Simulation summary

According to r²SCAN with semicore states, an In atom (bonded to 6 O at 2.12 to 2.42 Å) in indium zinc oxide (amorphous, 2 In per 1 Zn) (defect-free, quenched sample 8) (remark: such values missed their lab check, which had only other elements; a learned potential made the glass) has a quadrupole coupling constant C_Q of ¹¹⁵In of 119 MHz. According to r²SCAN with semicore states, an In atom (bonded to 6 O at 2.08 to 2.31 Å) in indium gallium oxide (amorphous, 3 In per 1 Ga) (defect-free, quenched sample 5) (remark: such values missed their lab check, which had only other elements; a learned potential made the glass) has a quadrupole coupling constant C_Q of ¹¹⁵In of -131 MHz. At the r²SCAN with semicore states level, an In atom (bonded to 5 O at 2.08 to 2.20 Å) in In<sub>2</sub>O<sub>3</sub> (amorphous) (defect-free, quenched sample 6) (remark: such values missed their lab check, which had only other elements; a learned potential made the glass) shows a quadrupole coupling constant C_Q of ¹¹⁵In of 284 MHz. At the LAK on r²SCAN geometries level, an In atom (bonded to 6 O at 2.10 to 2.25 Å) in non-crystalline In–Ga–Zn oxide with [In]:[Ga]:[Zn] = 2:3:1 (defect-free, quenched sample 3) (remark: such values missed their lab check, which had only other elements; a learned potential made the glass) shows a quadrupole coupling constant C_Q of ¹¹⁵In of -143 MHz. According to r2SCAN meta-GGA, an In atom (neighbours O at 2.06, 2.09, 2.17, 2.17 and 2.23 Å; nearest metal In at 3.09 Å; 2.61 Å from the defect) at an O vacancy (charge +2; the missing O was bonded to 3 In and 1 Ga; nearest metals In at 2.4 Å, In at 2.4 Å, Ga at 2.5 Å, In at 2.6 Å and Ga at 3.1 Å) in indium gallium oxide (amorphous, 1 In per 1 Ga) (remark: such values missed their lab check, which had only other elements; a learned potential made the glass; includes a lasting rearrangement of the glass) has a quadrupole coupling constant C_Q of ¹¹⁵In of 281 MHz and an asymmetry parameter of the nuclear quadrupole interaction of 0.79. At the HSE06 on r²SCAN geometries level, an In atom (bonded to 6 O; 3.48 Å from the defect) at interstitial H (charge -1; as H on metal; nearest metals Zn at 1.7 Å, Zn at 1.8 Å, Zn at 2.9 Å, Zn at 2.9 Å and In at 3.1 Å) in amorphous In-Ga-Zn oxide (In:Ga:Zn = 5:1:6) (remark: such values missed their lab check, which had only other elements; a learned potential made the glass; usually not the lowest form at this charge) shows a quadrupole coupling constant C_Q of ¹¹⁵In of 145 MHz. At the r2SCAN meta-GGA level, an In atom (neighbours O at 2.13, 2.15, 2.15 and 2.19 Å; H at 2.01 Å; nearest metal Zn at 3.01 Å; 1.67 Å from the defect) at an O vacancy holding one H (charge -1; as H on metal; the missing O was bonded to 3 In; nearest metals In at 1.7 Å, In at 2.0 Å, In at 2.3 Å, In at 2.9 Å and Zn at 3.4 Å) in indium zinc oxide (amorphous, 5 In per 1 Zn) (remark: such values missed their lab check, which had only other elements; a learned potential made the glass; the structure isn't a minimum in HSE06; it may ionize in a larger cell; metals trap two of the electrons, and in HSE06 such forms are almost never as stable as charge +1) shows a quadrupole coupling constant C_Q of ¹¹⁵In of 327 MHz and an asymmetry parameter of the nuclear quadrupole interaction of 0.27. According to LAK on r²SCAN geometries, an In atom (bonded to 6 O; 3.86 Å from the defect) at interstitial H (charge -1; as a hydroxyl; nearest metals Zn at 2.3 Å, In at 2.4 Å, Zn at 2.5 Å, Zn at 2.6 Å and In at 3.1 Å) in amorphous In-Zn oxide (In:Zn = 1:2) (remark: such values missed their lab check, which had only other elements; a learned potential made the glass; it may ionize in a larger cell; metals trap two of the electrons, and in HSE06 such forms are almost never as stable as charge +1; includes a lasting rearrangement of the glass) has a quadrupole coupling constant C_Q of ¹¹⁵In of -165 MHz. At the LAK on r²SCAN geometries level, an In atom (bonded to 6 O at 2.09 to 2.34 Å) in amorphous In-Ga oxide (In:Ga = 2:1) (defect-free, quenched sample 7) (remark: such values missed their lab check, which had only other elements; a learned potential made the glass) shows a quadrupole coupling constant C_Q of ¹¹⁵In of -198 MHz. At the LAK on r²SCAN geometries level, an In atom (bonded to 6 O; to 5 O without the defect; 2.55 Å from the defect) at interstitial H (charge -1; as a hydroxyl; nearest metals In at 2.5 Å, In at 2.7 Å, In at 2.8 Å, Ga at 2.8 Å and Ga at 2.9 Å) in non-crystalline In–Ga–Zn oxide with [In]:[Ga]:[Zn] = 10:1:1 (remark: such values missed their lab check, which had only other elements; a learned potential made the glass; it may ionize in a larger cell; metals trap two of the electrons, and in HSE06 such forms are almost never as stable as charge +1) shows a quadrupole coupling constant C_Q of ¹¹⁵In of -210 MHz. At the LAK on r²SCAN geometries level, an In atom (bonded to 5 O at 2.05 to 2.21 Å) in non-crystalline In–Ga–Zn oxide with [In]:[Ga]:[Zn] = 2:1:3 (defect-free, quenched sample 7) (remark: such values missed their lab check, which had only other elements; a learned potential made the glass) shows a quadrupole coupling constant C_Q of ¹¹⁵In of 102 MHz. At the HSE06 on r²SCAN geometries level, an In atom (neighbours O at 2.11, 2.13, 2.15, 2.15 and 2.19 Å; H at 1.95 Å; nearest metal In at 2.98 Å; 1.95 Å from the defect) at an O vacancy holding two H (charge +2; as one H on metal and a hydroxyl; the missing O was bonded to 4 In; nearest metals In at 2.1 Å, In at 2.3 Å, In at 2.5 Å, In at 2.6 Å and Ga at 3.3 Å) in amorphous In-Ga-Zn oxide (In:Ga:Zn = 4:1:1) (remark: such values missed their lab check, which had only other elements; a learned potential made the glass; the sign means little, as η is near 1) shows a quadrupole coupling constant C_Q of ¹¹⁵In of 110 MHz and an asymmetry parameter of the nuclear quadrupole interaction of 0.97. According to r2SCAN meta-GGA, an In atom (neighbours O at 2.01, 2.10, 2.11 and 2.21 Å; H at 1.75 Å; nearest metal In at 3.16 Å; 1.75 Å from the defect) at an O vacancy holding two H (charge 0; as two H on metals; the missing O was bonded to 3 In and 1 Ga; nearest metals In at 2.1 Å, Ga at 2.2 Å, In at 2.4 Å, In at 2.4 Å and Ga at 3.7 Å) in amorphous In-Ga-Zn oxide (In:Ga:Zn = 3:2:1) (remark: such values missed their lab check, which had only other elements; a learned potential made the glass) has a quadrupole coupling constant C_Q of ¹¹⁵In of -175 MHz and an asymmetry parameter of the nuclear quadrupole interaction of 0.07. At the LAK on r²SCAN geometries level, an In atom (bonded to 6 O; 2.61 Å from the defect) at interstitial H (charge +1; as a hydroxyl; nearest metals Ga at 2.3 Å, In at 2.6 Å, Ga at 2.8 Å, Ga at 2.8 Å and Ga at 2.9 Å) in non-crystalline In–Ga–Zn oxide with [In]:[Ga]:[Zn] = 1:2:1 (remark: such values missed their lab check, which had only other elements; a learned potential made the glass) shows a quadrupole coupling constant C_Q of ¹¹⁵In of 173 MHz. At the r2SCAN meta-GGA level, an In atom (bonded to 4 O; 3.36 Å from the defect) at an O vacancy holding one H (charge +1; as H on metal; the missing O was bonded to 2 In and 2 Zn; nearest metals Zn at 1.7 Å, Zn at 1.8 Å, In at 2.5 Å, In at 2.7 Å and Zn at 3.6 Å) in non-crystalline In–Ga–Zn oxide with [In]:[Ga]:[Zn] = 3:1:1 (remark: such values missed their lab check, which had only other elements; a learned potential made the glass) shows a quadrupole coupling constant C_Q of ¹¹⁵In of -137 MHz and an asymmetry parameter of the nuclear quadrupole interaction of 0.66. According to LAK on r²SCAN geometries, an In atom (bonded to 5 O; 3.07 Å from the defect) at an O vacancy holding one H (charge -1; as H on metal; the missing O was bonded to 1 In, 1 Ga and 1 Zn; nearest metals Ga at 1.5 Å, In at 1.8 Å, Zn at 2.1 Å, In at 3.6 Å and In at 3.6 Å) in non-crystalline In–Ga–Zn oxide with [In]:[Ga]:[Zn] = 2:1:1 (remark: such values missed their lab check, which had only other elements; a learned potential made the glass; it may ionize in a larger cell; metals trap two of the electrons, and in HSE06 such forms are almost never as stable as charge +1; the sign means little, as η is near 1) has a quadrupole coupling constant C_Q of ¹¹⁵In of -142 MHz. At the r2SCAN meta-GGA level, an In atom (bonded to 6 O; 4.00 Å from the defect) at an O vacancy (charge 0; the missing O was bonded to 1 In, 1 Ga and 1 Zn; nearest metals Ga at 1.7 Å, Zn at 1.8 Å, Zn at 2.6 Å, In at 2.9 Å and Ga at 3.7 Å) in non-crystalline In–Ga–Zn oxide with [In]:[Ga]:[Zn] = 2:1:2 (remark: such values missed their lab check, which had only other elements; a learned potential made the glass) shows a quadrupole coupling constant C_Q of ¹¹⁵In of -172 MHz and an asymmetry parameter of the nuclear quadrupole interaction of 0.66. At the r2SCAN meta-GGA level, an In atom (bonded to 5 O; to 6 O without the defect; 2.22 Å from the defect) at an O vacancy (charge +2; the missing O was bonded to 1 In and 2 Ga; nearest metals Ga at 2.0 Å, Ga at 2.1 Å, In at 2.2 Å, Ga at 3.3 Å and Ga at 3.5 Å) in amorphous In-Ga oxide (In:Ga = 1:2) (remark: such values missed their lab check, which had only other elements; a learned potential made the glass) shows a quadrupole coupling constant C_Q of ¹¹⁵In of -208 MHz and an asymmetry parameter of the nuclear quadrupole interaction of 0.34. According to HSE06 on r²SCAN geometries, an In atom (with a share of the trapped electrons; neighbours O at 2.16, 2.17 and 2.21 Å; nearest metal Zn at 2.77 Å; 1.7 Å from the defect) at an O vacancy (charge 0; the missing O was bonded to 2 In and 2 Zn; nearest metals In at 1.7 Å, Zn at 1.9 Å, Zn at 2.1 Å, In at 2.9 Å and Zn at 3.2 Å) in indium zinc oxide (amorphous, 1 In per 5 Zn) (remark: such values missed their lab check, which had only other elements; a learned potential made the glass; it may ionize in a larger cell) has a quadrupole coupling constant C_Q of ¹¹⁵In of 356 MHz and an asymmetry parameter of the nuclear quadrupole interaction of 0.35. According to r2SCAN meta-GGA, an In atom (bonded to 5 O; 3.49 Å from the defect) at an O vacancy with one H 2.5 Å away (charge -1; as H on metal; the missing O was bonded to 1 In and 2 Zn; the metals nearest to the vacant site are Zn at 1.2 Å, In at 1.9 Å, Zn at 2.8 Å, Ga at 3.1 Å and Ga at 3.4 Å) in low-density a-InGaZnO<sub>4</sub> model with ρ = 5.24 g·cm⁻³ (remark: such values missed their lab check, which had only other elements; a learned potential made the glass; metals trap two of the electrons, and in HSE06 such forms are almost never as stable as charge +1) has a quadrupole coupling constant C_Q of ¹¹⁵In of -296 MHz and an asymmetry parameter of the nuclear quadrupole interaction of 0.43.